Computed values

gas-phase reaction Cu(OH) → Cu + OH; PBE0-D3(BJ); Cu-O bond distance to the departing ligand in the reactant complex 1.763 Å; total WMBO to the leaving ligand 0.73; inverse compliance constant of the breaking bond 310 N/m; Bader charge of the leaving ligand in the reactant -0.56 e; electronic dissociation energy with fragments kept at their geometries in the reactant 296 kJ mol⁻¹
gas-phase reaction Cu(acac) → Cu + acac, acac: acetylacetonato; PBE0-D3(BJ); Cu-O bond distance to the departing ligand in the reactant complex 1.877 Å; total WMBO to the leaving ligand 0.59; Bader charge of the leaving ligand in the reactant -0.69 e; electronic dissociation energy with fragments kept at their geometries in the reactant 387 kJ mol⁻¹